Calculated properties

We ran r²SCAN on Sc2Co17C2 in C2/m, No. 12 and found that its density of states at the Fermi level is 0.86 per eV per atom.

We ran r²SCAN+rVV10 shifted to the HSE06 gap on Sr2LaPaAs4 in P2/m and found that its static index of refraction (electronic only) is 3.49, its electronic dielectric constant is 12.2, its real part of the complex refractive index at 589 nm is 3.47, its optical birefringence (λ → ∞) is 0.302, its birefringence value (Δn) at λ = 589 nm is 0.521 and its photon energy at which the direct absorption coefficient reaches 1 μm⁻¹ is 0.90 eV.

We ran r²SCAN+U+rVV10 on K2TlTiCl6 in P-1, No. 2 and found that its effective mass of electrons is 5.20 mₑ.

We ran r²SCAN on Ca3Mg2Cu7 in R-3m, No. 166 and found that its intensity reflection coefficient at 450 nm is 55 %, its intensity reflection coefficient at 550 nm is 69 %, its intensity reflection coefficient at 633 nm is 77 % and its intensity reflection coefficient at 650 nm is 78 %.

When Rb2Cd3O4 in C2/c is calculated with r²SCAN, the energy spacing of the two uppermost valence bands is 0.00 eV.

We ran r²SCAN on Au2InBi in Pm, No. 6 and found that its volume per atom is 23.1 Å^3/atom.

When Hf3Mo in Immm is calculated with r²SCAN, the volume per atom is 20.4 Å^3/atom.

We ran r²SCAN on Zr5Fe4Ir in P4/mmm, No. 123 and found that its ε_2^inter(0.5 eV) is 91, its ε_2^inter(0.75 eV) is 32, its ε_2^inter(1 eV) is 26, its ε_2^inter(1.25 eV) is 26, its ε_2^inter(1.5 eV) is 24 and its ε_2^inter(2 eV) is 19.

When Eu5O4(SeO3)2Cl3 in C2/m, No. 12 is calculated with r²SCAN, the width of the fully spin-polarized energy window below the VBM is 0.81 eV and the opposite-spin conduction band edge above the CBM is 3.79 eV.

We ran r²SCAN on AuInSn in Pnma, No. 62 and found that its unscreened plasma frequency is 5.94 eV, its rms electron group velocity at E_F is 10.1 ×10⁵ m/s, its interconnect figure of merit ρλ is 14.8 ×10⁻¹⁶ Ω m², its plasma frequency along the direction where it is lowest is 5.70 eV, its max. plasma freq. is 6.08 eV and its ρλ product along the best axis is 14.2 ×10⁻¹⁶ Ω m².

We ran r²SCAN+rVV10 on La6As3P2Te in C2/m, No. 12 and found that its elastic modulus c44 is 70.9 GPa, its elastic modulus c55 is 36.6 GPa, its elastic modulus c66 is 32.3 GPa, its elastic modulus c15 is 18.0 GPa, its elastic modulus c25 is -9.4 GPa and its elastic modulus c35 is -7.8 GPa.

We ran r²SCAN+rVV10 on Ba2AgHfSe5 in Cmc21 and found that its unscreened plasma frequency is 1.44 eV, its rms electron group velocity at E_F is 2.45 ×10⁵ m/s, its interconnect figure of merit ρλ is 61.3 ×10⁻¹⁶ Ω m², its plasma frequency along the direction where it is lowest is 0.52 eV, its max. plasma freq. is 2.00 eV and its ρλ product along the best axis is 33.2 ×10⁻¹⁶ Ω m².

When PbZrV2O8 in P-3m1 is calculated with r²SCAN, the average Bader volume of Pb is 21.6 Å3, the average Bader volume of Zr is 10.2 Å3, the average Bader volume of V is 7.6 Å3 and the average Bader volume of O is 17.2 Å3.

We ran HSE06 on Y2CuO4 in Cmce, No. 64 and found that its largest unsigned sphere-projected magnetic moment among copper sites is 0.66 Bohr magnetons.

When YRhIrSi2 in I-4m2, No. 119 is calculated with r²SCAN, the bulk modulus K is 176 GPa.

We ran r²SCAN on the 193Ir Mössbauer spectrum of Ba2MgIr4Si4 in Cmcm, No. 63 and found that its average isomer shift relative to Ir metal is 0.33 mm/s.